Simulation summary

1. (11-20)-oriented KCuSe surface (space group No. 194), 6.2 Å thick film: HSE06 calculated band gap 2.62 eV
2. Sc2SeSTe (space group No. 8): r²SCAN0 calculated band gap 1.69 eV